Simulation summary

When BaLuO6Cl (P312) is calculated with r2SCAN+D4, the average electron effective mass is 0.61 m₀. When Ra2LaRuO6 (Fm-3m) is calculated with r²SCAN (remark: not the ground state), the average electron effective mass is 0.76 m₀. When Sn6SiS8 (F-43m) is calculated with rVV10, the average electron effective mass is 0.38 m₀. We ran r2SCAN+D3(BJ)-ATM on In3Ga3Sb2AsP3 (Cm) and found that its average electron effective mass is 0.07 m₀. When YGaSe3 (P3m1) is calculated with r2SCAN+D3(BJ), the average electron effective mass is 0.16 m₀. When Cd4HgTe5 (R3m) is calculated with WC, the average electron effective mass is 0.04 m₀. We ran r²SCAN on SrAl2P2 (P63/mmc) (remark: doubtful) and found that its average electron effective mass is 0.41 m₀. We ran MS2 on Na2MgZnAs2 (P-4m2) and found that its average electron effective mass is 0.10 m₀. We ran HSE06+D3(BJ) on InGeTe3 (R-3) and found that its average electron effective mass is 0.31 m₀. When BaSrLuBiO6 (F-43m) is calculated with GGA-PBEsol, the average electron effective mass is 0.29 m₀. When Pb4CdS5 (I4) is calculated with GGA-PBEsol, the average electron effective mass is 0.20 m₀. We ran DFT-LDA on Cd3ZnTe4 (P3m1) and found that its average electron effective mass is 0.06 m₀. We ran mBEEF on Li2GaAlO4 (I-4) and found that its average electron effective mass is 0.48 m₀. We ran r²SCAN on Hg3S2Se (C2/c) and found that its average electron effective mass is 0.34 m₀. When KNa2TlCl4 (P2/m) is calculated with GGA-PBEsol, the average electron effective mass is 0.76 m₀. When MgHg2Zn5Te8 (P3m1) is calculated with GGA-PBEsol, the average electron effective mass is 0.05 m₀. We ran r2SCAN+rVV10 on Tl2ICl (Amm2) and found that its average electron effective mass is 0.36 m₀. We ran vdW-DF-cx on Sn2ZrS4Se2 (P3m1) and found that its average electron effective mass is 0.50 m₀. We ran mBEEF on Sr4PbS5 (I4/m) (remark: doubtful) and found that its average electron effective mass is 0.30 m₀. We ran r²SCAN on CdAlSbSe (R3m) and found that its average electron effective mass is 0.12 m₀. We ran DFT-LDA on Ag2Al2Se3Te (C2) and found that its average electron effective mass is 0.12 m₀. When NaICl (P1) is calculated with r²SCAN (remark: doubtful), the average electron effective mass is 1.46 m₀. We ran GGA-PBEsol on La5YO9 (P3m1) (remark: doubtful) and found that its average electron effective mass is 1.80 m₀. We ran SOGGA on CsPH2 (Imm2) and found that its average electron effective mass is 0.62 m₀.